{"formula": "fcc Ir bicrystal with an asymmetric 52.2° Σ75 boundary (3 -4 0)∥(2 -11 10) and interstitial O at the boundary", "case": "site ranked 94 of 132 by stability with a machine-learned interatomic potential (1 = most stable), 0.9 solute atoms/nm²", "xc": "PBEsol + spin-orbit coupling + Landauer transport", "remark": "the same calculation in r2SCAN missed its lab check on pure metals' clean boundaries; the solute changed the boundary's structure", "change in specific resistance relative to the clean grain boundary [fΩ m²]": 0.051, "Sharvin-corrected specific resistance [fΩ m²]": 0.662, "electron reflection coefficient R (mean), (3 -4 0) side incidence [%]": 56.4, "electron reflection coefficient R (mean), (2 -11 10) side incidence [%]": 55.9, "Landauer conductance divided by cross-sectional area [×10¹⁵ S/m²]": 0.8479}
{"formula": "H at the Σ3 [1-10] symmetric tilt grain boundary with (111) boundary plane in bcc W", "case": "interstitial solute, 1.44×10¹⁴ atoms/cm²", "xc": "LAK + Landauer transport", "remark": "the same calculation in r2SCAN missed its lab check on pure metals' clean boundaries; may not be converged", "change in specific resistance relative to the clean grain boundary [fΩ m²]": 0.070, "Sharvin-corrected specific resistance [fΩ m²]": 1.74, "mean reflection coefficient for electrons [%]": 56.2, "Landauer conductance divided by cross-sectional area [×10¹⁵ S/m²]": 0.3229}